Simulation summary

We ran PBE+SOC on YLuAl2O6 in I-42m (at 20 GPa) and found that its theoretical smallest direct gap is 3.796 eV.